Calculated properties

compound, space group, functional, elastic modulus c11 [GPa], elastic modulus c12 [GPa], elastic modulus c13 [GPa], elastic modulus c33 [GPa], elastic modulus c44 [GPa], elastic modulus c14 [GPa]
Ga2 Mg1 Pd3, P-3m1, DFT (r2SCAN), 211, 118, 92.3, 222, 30.1, 22.0